With r²SCAN, we obtain for ZnPtNiZr in I-4m2 a magnetic moment of 0.00 μB/atom.
Calculations on VZn2Rb3F9 in P-3m1 with r2SCAN+U yield a magnetic moment of 0.20 μB/atom.
With r2SCAN+U, we obtain for VNbO4 in C2 a magnetic moment of 0.33 μB/atom.
With r²SCAN, we obtain for Rh6MnTi in P4/mmm a magnetic moment of 0.00 μB/atom.